Computed values

| Compound | System | Method | Remark | Result |
|---|---|---|---|---|
| amorphous In-Ga-Zn oxide (In:Ga:Zn = 3:1:1) | In atom (bonded to 6 O; to 5 O without the defect; 2.77 Å from the defect) at interstitial H (charge -1; as a hydroxyl; nearest metals Ga at 2.6 Å, Ga at 2.7 Å, In at 2.7 Å, In at 2.8 Å and In at 3.2 Å) | r2SCAN | such values missed their lab check, which had only other elements; a learned potential made the glass; metals trap two of the electrons, and in HSE06 such forms are almost never as stable as charge +1; the sign means little, as η is near 1 | C_Q (e²qQ/h) of ¹¹⁵In -152 MHz; EFG tensor asymmetry 0.93 |
| gaseous WF5(OiPr) | name: pentafluoro(isopropoxo)tungsten | G0W0@ωB97X-D3(BJ)//ωB97X-D3(BJ) | not checked against measurements | binding energy of occupied level 19, counted from the highest, with levels of like energy grouped 25.8 eV; binding energy of occupied level 20, counted from the highest, with levels of like energy grouped 32.2 eV; binding energy of occupied level 21, counted from the highest, with levels of like energy grouped 36.4 eV; binding energy of occupied level 22, counted from the highest, with levels of like energy grouped 37.1 eV |
| otherwise uncovered AlN(10-10) | reaction In(CH3)2* → InCH3* + CH3* (decomposition of an adsorbed fragment; the group's CH3 moves to a surface Al atom that is three or more bonds from its site, and its In atom bonds to a surface N atom that is two bonds from its site) at two bonded surface atoms (Al-H and N-In(CH3)2), lateral cell size 1.23 nm² | HSE06-D3(BJ)//r2SCAN+rVV10 | not checked against measurements | ΔE -0.28 eV; reaction energy (to the product, at the best site found) -0.44 eV |
| fluorinated monoclinic HfO2(-111), with 18.3 F per nm² | surface Hf atom (bonded to 3 O and 4 F, and to C of the adsorbate; 2.2 Å below the adsorbate-free surface's top heavy atom) beside intact adsorbed AlMe3, coverage 0.76 per nm² | r2SCAN on r2SCAN+rVV10 geometries | the surface is metastable, as it has a lower form; partly dissociated, with a bond stretched by over 18%; at best metastable, as a reacted form is lower; a bond of the surface opens | Bader charge on Hf in the ground state 2.64 e |
| N on Si's site near the interface of nitrided SiO2 on Si(001) | 7.6 Å into the Si from interface 1 | TASK | one site in one model; the same calculation in HSE06 missed its lab check | defect level (+1/0) above E_V of silicon 0.06 eV; defect level (0/-1) above E_V of silicon 0.77 eV |
| single interstitial Ni atom in a-Ta3N5 | energetically preferred site of each cell, arithmetic mean over cells | r2SCAN | not checked against measurements; a learned potential made the glass | triple donor level (3+/2+) above E_v 0.45 eV; double donor level (2+/+) above E_v 1.20 eV |
| initially bare Al(111), then modified (added F: 7.3 per nm²) | recoil ejection of F from the surface, kick along the outward normal to the F atom, which has 1 F-Al bond to the surface and is outermost, 0.83 nm² cell at 0 K | r2SCAN | this method missed its lab check on differences between elements' cohesive energies | energy to remove a neutral F atom to infinity without relaxation 7.01 eV |
| transition state of the gas-phase oxidative addition Ru(PhEt) + PH3 → RuH(PhEt)(PH2) | singlet path; PhEt: ethylbenzene | ωB97X-D3(BJ) | - | length of the breaking P–H bond 1.46 angstrom; Mayer bond order for the P-H bond being cleaved 0.83; incipient Ru–P bond distance 2.14 angstrom; Mayer bond order of the incipient Ru···P bond 1.16; incipient Ru–H bond distance 2.22 angstrom; Mayer bond order of the incipient Ru···H bond 0.14 |